Simulation summary

ωB97M-V/SMD//B3LYP-D4 predicts that the second transition state in the aqueous oxidation of the Si-H bond of Si(SiH3)F2-H (a cluster model of silicon) by ClO⁻ (3 further explicit waters, etchant at 1 mol/L, multistep oxidation; at this point: H-O forms, Si-H breaks and O-Cl breaks) has a Si-H WBO (bond to leaving group) of 0.55, a central Si atomic charge (IAO) of 1.41 e and an intrinsic atomic orbital (IAO) charge of the departing hydrogen of -0.18 e. ωB97M-V/SMD//B3LYP-D4 gives the first transition state in the aqueous oxidation of the Si-H bond of SiH(GeH3)(OH)-H (a cluster model of SiGe) by H2O2 (3 further explicit waters, etchant at 1 mol/L, multistep oxidation; at this point: Si-O forms and 2 H transfers) a Si-H WBO (bond to leaving group) of 0.89, a central Si atomic charge (IAO) of 0.92 e, an intrinsic atomic orbital (IAO) charge of the departing hydrogen of -0.20 e and a WBI(Si–O, forming) of 0.42. ωB97M-V/SMD//B3LYP-D4 predicts that the second transition state in the aqueous cleavage of the Si-H bond of Si(SiH3)F2-H (a cluster model of silicon) by HF2⁻ with NH4⁺ (3 further explicit waters, etchant at 1 mol/L, its parts already together, associative path; at this point: Si-F forms and H transfer) has a Si-H WBO (bond to leaving group) of 0.81, a central Si atomic charge (IAO) of 1.36 e, an intrinsic atomic orbital (IAO) charge of the departing hydrogen of -0.26 e and a WBI(Si–F, forming) of 0.20.